Crystal, Symmetry, Method, Magnetic ordering (Curie) temperature [K], T_MF [K], Curie–Weiss θ [K], Magnon bandwidth [meV]
Rb2CaZn3F12, R-3m, r²SCAN, 170, 352, 228, 1910